Relaxed structures from a DFT study of CF3C(O)2CC(CF3)O adsorbed on Ir(100)

They can include metastable forms and reference structures, such as a clean host or a free molecule. Learned potentials proposed many of the starting structures, and made any amorphous part.

A slab (C5F6Ir125O3), relaxed in rev-vdW-DF2 with the first 75 atoms held:
139
Lattice="13.643 0 0 0 13.643 0 0 0 25" pbc="T T F"
Ir 0 0 6
Ir 2.729 0 6
Ir 5.457 0 6
Ir 8.186 0 6
Ir 10.914 0 6
Ir 0 2.729 6
Ir 2.729 2.729 6
Ir 5.457 2.729 6
Ir 8.186 2.729 6
Ir 10.914 2.729 6
Ir 0 5.457 6
Ir 2.729 5.457 6
Ir 5.457 5.457 6
Ir 8.186 5.457 6
Ir 10.914 5.457 6
Ir 0 8.186 6
Ir 2.729 8.186 6
Ir 5.457 8.186 6
Ir 8.186 8.186 6
Ir 10.914 8.186 6
Ir 0 10.914 6
Ir 2.729 10.914 6
Ir 5.457 10.914 6
Ir 8.186 10.914 6
Ir 10.914 10.914 6
Ir 1.364 1.364 7.929
Ir 4.093 1.364 7.929
Ir 6.822 1.364 7.929
Ir 9.55 1.364 7.929
Ir 12.279 1.364 7.929
Ir 1.364 4.093 7.929
Ir 4.093 4.093 7.929
Ir 6.822 4.093 7.929
Ir 9.55 4.093 7.929
Ir 12.279 4.093 7.929
Ir 1.364 6.822 7.929
Ir 4.093 6.822 7.929
Ir 6.822 6.822 7.929
Ir 9.55 6.822 7.929
Ir 12.279 6.822 7.929
Ir 1.364 9.55 7.929
Ir 4.093 9.55 7.929
Ir 6.822 9.55 7.929
Ir 9.55 9.55 7.929
Ir 12.279 9.55 7.929
Ir 1.364 12.279 7.929
Ir 4.093 12.279 7.929
Ir 6.822 12.279 7.929
Ir 9.55 12.279 7.929
Ir 12.279 12.279 7.929
Ir 0 0 9.859
Ir 2.729 0 9.859
Ir 5.457 0 9.859
Ir 8.186 0 9.859
Ir 10.914 0 9.859
Ir 0 2.729 9.859
Ir 2.729 2.729 9.859
Ir 5.457 2.729 9.859
Ir 8.186 2.729 9.859
Ir 10.914 2.729 9.859
Ir 0 5.457 9.859
Ir 2.729 5.457 9.859
Ir 5.457 5.457 9.859
Ir 8.186 5.457 9.859
Ir 10.914 5.457 9.859
Ir 0 8.186 9.859
Ir 2.729 8.186 9.859
Ir 5.457 8.186 9.859
Ir 8.186 8.186 9.859
Ir 10.914 8.186 9.859
Ir 0 10.914 9.859
Ir 2.729 10.914 9.859
Ir 5.457 10.914 9.859
Ir 8.186 10.914 9.859
Ir 10.914 10.914 9.859
Ir 1.386 1.36 11.829
Ir 4.095 1.377 11.816
Ir 6.823 1.368 11.82
Ir 9.561 1.367 11.82
Ir 12.282 1.365 11.801
Ir 1.361 4.103 11.791
Ir 4.088 4.111 11.808
Ir 6.804 4.073 11.825
Ir 9.529 4.07 11.832
Ir 12.264 4.104 11.795
Ir 1.353 6.832 11.794
Ir 4.094 6.834 11.805
Ir 6.823 6.822 11.803
Ir 9.549 6.814 11.808
Ir 12.274 6.822 11.809
Ir 6.825 9.534 11.795
Ir 9.561 9.54 11.8
Ir 12.283 9.549 11.806
Ir 1.366 9.565 11.808
Ir 4.095 9.554 11.802
Ir 1.396 12.305 11.844
Ir 4.105 12.302 11.838
Ir 6.85 12.271 11.788
Ir 9.553 12.279 11.809
Ir 12.292 12.272 11.798
Ir 13.629 0.001 13.635
Ir 10.927 2.73 13.628
Ir 13.621 2.738 13.613
Ir 2.709 5.496 13.608
Ir 5.452 5.477 13.618
Ir 8.18 5.47 13.631
Ir 10.912 5.456 13.63
Ir 13.635 5.462 13.623
Ir 0.003 8.19 13.624
Ir 2.726 8.194 13.623
Ir 5.457 8.191 13.627
Ir 8.188 8.178 13.624
Ir 10.917 8.184 13.627
Ir 0.005 10.919 13.629
Ir 2.738 10.9 13.637
Ir 5.471 10.892 13.618
Ir 8.196 10.871 13.614
Ir 10.925 10.909 13.626
Ir 10.946 13.632 13.618
Ir 2.745 0.008 13.743
Ir 2.589 2.789 13.661
Ir 8.179 2.795 13.702
Ir 5.505 13.535 13.696
Ir 8.247 13.523 13.667
Ir 5.498 2.819 13.823
C 5.53 1.299 15.203
O 3.888 2.829 15.202
O 7.963 1.227 15.259
C 6.756 0.673 15.582
O 3.201 0.591 15.672
C 4.158 1.495 15.892
F 7.959 12.542 16.655
C 6.889 13.356 16.775
F 5.79 12.591 16.907
C 4.154 1.901 17.397
F 3.012 2.548 17.694
F 5.192 2.728 17.659
F 7.057 0.431 17.907
F 4.249 0.83 18.201

A slab (C5F6Ir125O3), relaxed in rev-vdW-DF2 with the first 75 atoms held:
139
Lattice="13.643 0 0 0 13.643 0 0 0 25" pbc="T T F"
Ir 0 0 6
Ir 2.729 0 6
Ir 5.457 0 6
Ir 8.186 0 6
Ir 10.914 0 6
Ir 0 2.729 6
Ir 2.729 2.729 6
Ir 5.457 2.729 6
Ir 8.186 2.729 6
Ir 10.914 2.729 6
Ir 0 5.457 6
Ir 2.729 5.457 6
Ir 5.457 5.457 6
Ir 8.186 5.457 6
Ir 10.914 5.457 6
Ir 0 8.186 6
Ir 2.729 8.186 6
Ir 5.457 8.186 6
Ir 8.186 8.186 6
Ir 10.914 8.186 6
Ir 0 10.914 6
Ir 2.729 10.914 6
Ir 5.457 10.914 6
Ir 8.186 10.914 6
Ir 10.914 10.914 6
Ir 1.364 1.364 7.929
Ir 4.093 1.364 7.929
Ir 6.822 1.364 7.929
Ir 9.55 1.364 7.929
Ir 12.279 1.364 7.929
Ir 1.364 4.093 7.929
Ir 4.093 4.093 7.929
Ir 6.822 4.093 7.929
Ir 9.55 4.093 7.929
Ir 12.279 4.093 7.929
Ir 1.364 6.822 7.929
Ir 4.093 6.822 7.929
Ir 6.822 6.822 7.929
Ir 9.55 6.822 7.929
Ir 12.279 6.822 7.929
Ir 1.364 9.55 7.929
Ir 4.093 9.55 7.929
Ir 6.822 9.55 7.929
Ir 9.55 9.55 7.929
Ir 12.279 9.55 7.929
Ir 1.364 12.279 7.929
Ir 4.093 12.279 7.929
Ir 6.822 12.279 7.929
Ir 9.55 12.279 7.929
Ir 12.279 12.279 7.929
Ir 0 0 9.859
Ir 2.729 0 9.859
Ir 5.457 0 9.859
Ir 8.186 0 9.859
Ir 10.914 0 9.859
Ir 0 2.729 9.859
Ir 2.729 2.729 9.859
Ir 5.457 2.729 9.859
Ir 8.186 2.729 9.859
Ir 10.914 2.729 9.859
Ir 0 5.457 9.859
Ir 2.729 5.457 9.859
Ir 5.457 5.457 9.859
Ir 8.186 5.457 9.859
Ir 10.914 5.457 9.859
Ir 0 8.186 9.859
Ir 2.729 8.186 9.859
Ir 5.457 8.186 9.859
Ir 8.186 8.186 9.859
Ir 10.914 8.186 9.859
Ir 0 10.914 9.859
Ir 2.729 10.914 9.859
Ir 5.457 10.914 9.859
Ir 8.186 10.914 9.859
Ir 10.914 10.914 9.859
Ir 4.091 1.367 11.807
Ir 6.829 1.364 11.801
Ir 9.559 1.365 11.814
Ir 12.287 1.365 11.799
Ir 1.362 4.089 11.818
Ir 4.074 4.096 11.807
Ir 6.822 4.093 11.805
Ir 9.527 4.07 11.84
Ir 12.271 4.101 11.798
Ir 1.356 6.825 11.801
Ir 4.097 6.828 11.804
Ir 6.822 6.826 11.804
Ir 9.55 6.814 11.81
Ir 12.274 6.823 11.807
Ir 6.823 9.539 11.803
Ir 9.556 9.546 11.802
Ir 12.279 9.548 11.806
Ir 1.362 9.556 11.805
Ir 4.1 9.552 11.807
Ir 1.383 12.295 11.835
Ir 4.092 12.296 11.831
Ir 6.836 12.27 11.791
Ir 9.545 12.286 11.818
Ir 12.284 12.27 11.796
Ir 1.4 1.363 11.869
Ir 10.923 2.725 13.63
Ir 13.61 2.735 13.628
Ir 2.723 5.492 13.618
Ir 5.452 5.457 13.624
Ir 8.177 5.469 13.631
Ir 10.915 5.455 13.63
Ir 13.635 5.46 13.628
Ir 0 8.187 13.626
Ir 2.727 8.19 13.622
Ir 5.457 8.184 13.63
Ir 8.188 8.181 13.627
Ir 10.914 8.184 13.627
Ir -0.001 10.915 13.629
Ir 2.734 10.892 13.629
Ir 5.465 10.912 13.624
Ir 8.191 10.888 13.618
Ir 10.92 10.912 13.627
Ir 10.937 13.637 13.62
Ir 13.618 13.64 13.633
Ir 2.717 2.798 13.681
Ir 5.449 2.778 13.669
Ir 8.159 2.781 13.698
Ir 2.732 13.592 13.74
Ir 5.495 13.598 13.732
Ir 8.224 13.568 13.659
O 7.738 1.265 15.234
C 5.259 1.469 15.236
C 6.476 0.747 15.547
O 3.11 2.582 15.574
O 3.122 0.297 15.661
C 3.832 1.45 15.966
F 7.795 12.653 16.541
C 6.671 13.393 16.71
F 5.641 12.535 16.814
C 3.871 1.616 17.534
F 6.816 0.416 17.873
F 4.817 2.529 17.862
F 2.685 2.059 17.986
F 4.138 0.47 18.177

A slab (C5F6Ir125O3), relaxed in rev-vdW-DF2 with the first 75 atoms held:
139
Lattice="13.643 0 0 0 13.643 0 0 0 25" pbc="T T F"
Ir 0 0 6
Ir 2.729 0 6
Ir 5.457 0 6
Ir 8.186 0 6
Ir 10.914 0 6
Ir 0 2.729 6
Ir 2.729 2.729 6
Ir 5.457 2.729 6
Ir 8.186 2.729 6
Ir 10.914 2.729 6
Ir 0 5.457 6
Ir 2.729 5.457 6
Ir 5.457 5.457 6
Ir 8.186 5.457 6
Ir 10.914 5.457 6
Ir 0 8.186 6
Ir 2.729 8.186 6
Ir 5.457 8.186 6
Ir 8.186 8.186 6
Ir 10.914 8.186 6
Ir 0 10.914 6
Ir 2.729 10.914 6
Ir 5.457 10.914 6
Ir 8.186 10.914 6
Ir 10.914 10.914 6
Ir 1.364 1.364 7.929
Ir 4.093 1.364 7.929
Ir 6.822 1.364 7.929
Ir 9.55 1.364 7.929
Ir 12.279 1.364 7.929
Ir 1.364 4.093 7.929
Ir 4.093 4.093 7.929
Ir 6.822 4.093 7.929
Ir 9.55 4.093 7.929
Ir 12.279 4.093 7.929
Ir 1.364 6.822 7.929
Ir 4.093 6.822 7.929
Ir 6.822 6.822 7.929
Ir 9.55 6.822 7.929
Ir 12.279 6.822 7.929
Ir 1.364 9.55 7.929
Ir 4.093 9.55 7.929
Ir 6.822 9.55 7.929
Ir 9.55 9.55 7.929
Ir 12.279 9.55 7.929
Ir 1.364 12.279 7.929
Ir 4.093 12.279 7.929
Ir 6.822 12.279 7.929
Ir 9.55 12.279 7.929
Ir 12.279 12.279 7.929
Ir 0 0 9.859
Ir 2.729 0 9.859
Ir 5.457 0 9.859
Ir 8.186 0 9.859
Ir 10.914 0 9.859
Ir 0 2.729 9.859
Ir 2.729 2.729 9.859
Ir 5.457 2.729 9.859
Ir 8.186 2.729 9.859
Ir 10.914 2.729 9.859
Ir 0 5.457 9.859
Ir 2.729 5.457 9.859
Ir 5.457 5.457 9.859
Ir 8.186 5.457 9.859
Ir 10.914 5.457 9.859
Ir 0 8.186 9.859
Ir 2.729 8.186 9.859
Ir 5.457 8.186 9.859
Ir 8.186 8.186 9.859
Ir 10.914 8.186 9.859
Ir 0 10.914 9.859
Ir 2.729 10.914 9.859
Ir 5.457 10.914 9.859
Ir 8.186 10.914 9.859
Ir 10.914 10.914 9.859
Ir 1.367 1.363 11.795
Ir 4.077 1.36 11.823
Ir 6.822 1.364 11.83
Ir 9.554 1.362 11.823
Ir 12.266 1.366 11.797
Ir 1.365 4.106 11.792
Ir 4.1 4.088 11.815
Ir 6.82 4.075 11.832
Ir 9.541 4.094 11.831
Ir 12.262 4.086 11.81
Ir 1.364 6.823 11.807
Ir 4.088 6.826 11.803
Ir 6.817 6.831 11.796
Ir 9.553 6.828 11.801
Ir 12.283 6.821 11.799
Ir 1.363 9.549 11.807
Ir 4.088 9.547 11.803
Ir 6.818 9.547 11.799
Ir 9.548 9.55 11.806
Ir 12.282 9.552 11.798
Ir 1.363 12.266 11.791
Ir 4.091 12.284 11.806
Ir 6.822 12.3 11.822
Ir 9.542 12.28 11.831
Ir 12.262 12.285 11.807
Ir 0.021 2.733 13.613
Ir 2.687 2.74 13.616
Ir 0 5.46 13.623
Ir 2.724 5.463 13.628
Ir 5.452 5.497 13.627
Ir 8.184 5.495 13.617
Ir 10.923 5.479 13.622
Ir 2.724 8.187 13.626
Ir 5.455 8.189 13.623
Ir 8.187 8.188 13.626
Ir 10.917 8.188 13.625
Ir 13.638 8.187 13.623
Ir 2.721 10.909 13.626
Ir 5.449 10.884 13.622
Ir 8.18 10.895 13.62
Ir 10.922 10.897 13.621
Ir 13.641 10.913 13.623
Ir 0.017 13.638 13.613
Ir 2.694 13.629 13.615
Ir 11.056 2.74 13.699
Ir 5.385 2.846 13.715
Ir 5.404 13.52 13.683
Ir 11.045 13.635 13.689
Ir 8.124 2.84 13.764
Ir 8.061 13.545 13.81
O 9.652 0.155 15.211
O 5.342 1.337 15.242
C 7.741 1.348 15.218
O 9.694 2.582 15.275
C 6.492 1.918 15.632
C 9.156 1.381 15.793
C 6.303 2.813 16.868
F 5.08 3.37 16.888
F 7.22 3.795 16.913
C 9.516 1.266 17.301
F 10.833 0.997 17.418
F 8.816 0.26 17.862
F 6.428 2.056 17.985
F 9.262 2.398 17.974

A slab (C5F6Ir125O3), relaxed in rev-vdW-DF2 with the first 75 atoms held:
139
Lattice="13.643 0 0 0 13.643 0 0 0 25" pbc="T T F"
Ir 0 0 6
Ir 2.729 0 6
Ir 5.457 0 6
Ir 8.186 0 6
Ir 10.914 0 6
Ir 0 2.729 6
Ir 2.729 2.729 6
Ir 5.457 2.729 6
Ir 8.186 2.729 6
Ir 10.914 2.729 6
Ir 0 5.457 6
Ir 2.729 5.457 6
Ir 5.457 5.457 6
Ir 8.186 5.457 6
Ir 10.914 5.457 6
Ir 0 8.186 6
Ir 2.729 8.186 6
Ir 5.457 8.186 6
Ir 8.186 8.186 6
Ir 10.914 8.186 6
Ir 0 10.914 6
Ir 2.729 10.914 6
Ir 5.457 10.914 6
Ir 8.186 10.914 6
Ir 10.914 10.914 6
Ir 1.364 1.364 7.929
Ir 4.093 1.364 7.929
Ir 6.822 1.364 7.929
Ir 9.55 1.364 7.929
Ir 12.279 1.364 7.929
Ir 1.364 4.093 7.929
Ir 4.093 4.093 7.929
Ir 6.822 4.093 7.929
Ir 9.55 4.093 7.929
Ir 12.279 4.093 7.929
Ir 1.364 6.822 7.929
Ir 4.093 6.822 7.929
Ir 6.822 6.822 7.929
Ir 9.55 6.822 7.929
Ir 12.279 6.822 7.929
Ir 1.364 9.55 7.929
Ir 4.093 9.55 7.929
Ir 6.822 9.55 7.929
Ir 9.55 9.55 7.929
Ir 12.279 9.55 7.929
Ir 1.364 12.279 7.929
Ir 4.093 12.279 7.929
Ir 6.822 12.279 7.929
Ir 9.55 12.279 7.929
Ir 12.279 12.279 7.929
Ir 0 0 9.859
Ir 2.729 0 9.859
Ir 5.457 0 9.859
Ir 8.186 0 9.859
Ir 10.914 0 9.859
Ir 0 2.729 9.859
Ir 2.729 2.729 9.859
Ir 5.457 2.729 9.859
Ir 8.186 2.729 9.859
Ir 10.914 2.729 9.859
Ir 0 5.457 9.859
Ir 2.729 5.457 9.859
Ir 5.457 5.457 9.859
Ir 8.186 5.457 9.859
Ir 10.914 5.457 9.859
Ir 0 8.186 9.859
Ir 2.729 8.186 9.859
Ir 5.457 8.186 9.859
Ir 8.186 8.186 9.859
Ir 10.914 8.186 9.859
Ir 0 10.914 9.859
Ir 2.729 10.914 9.859
Ir 5.457 10.914 9.859
Ir 8.186 10.914 9.859
Ir 10.914 10.914 9.859
Ir 1.368 1.366 11.81
Ir 4.093 1.36 11.805
Ir 6.819 1.357 11.8
Ir 9.553 1.365 11.799
Ir 12.292 1.372 11.794
Ir 1.362 4.09 11.807
Ir 4.092 4.086 11.801
Ir 6.833 4.098 11.827
Ir 9.543 4.09 11.821
Ir 12.275 4.095 11.809
Ir 1.361 6.821 11.805
Ir 4.079 6.818 11.795
Ir 6.809 6.803 11.787
Ir 9.556 6.827 11.828
Ir 12.273 6.836 11.812
Ir 1.365 9.544 11.811
Ir 6.843 9.549 11.835
Ir 9.56 9.546 11.817
Ir 12.279 9.542 11.825
Ir 4.09 9.55 11.799
Ir 1.372 12.287 11.795
Ir 4.105 12.277 11.807
Ir 6.844 12.254 11.839
Ir 9.547 12.257 11.828
Ir 12.289 12.281 11.789
Ir 0.006 0.003 13.625
Ir 8.188 0.017 13.632
Ir 10.925 0.021 13.612
Ir 0 2.73 13.628
Ir 2.732 2.728 13.626
Ir 5.456 2.72 13.626
Ir 8.182 2.698 13.628
Ir 10.921 2.716 13.625
Ir 5.424 5.447 13.62
Ir 10.952 5.443 13.62
Ir 0.013 5.457 13.627
Ir 2.725 5.456 13.624
Ir 2.726 8.184 13.627
Ir 5.422 8.178 13.611
Ir 13.637 8.178 13.628
Ir 0.034 10.929 13.609
Ir 2.733 10.914 13.623
Ir 5.438 10.909 13.635
Ir 2.733 13.639 13.625
Ir 5.461 13.642 13.629
Ir 8.181 5.423 13.668
Ir 8.046 8.157 13.727
Ir 8.191 10.915 13.733
Ir 10.976 11.05 13.655
Ir 10.928 8.076 13.896
O 11.01 9.749 15.184
C 9.393 8.186 15.293
O 8.654 5.869 15.572
C 8.437 7.191 15.71
O 8.813 10.558 15.664
C 9.677 9.569 15.905
F 6.308 6.626 16.616
C 7.381 7.43 16.806
F 6.938 8.7 16.846
C 10.12 9.61 17.404
F 10.88 10.699 17.627
F 10.851 8.511 17.7
F 7.906 7.119 18.012
F 9.07 9.659 18.238
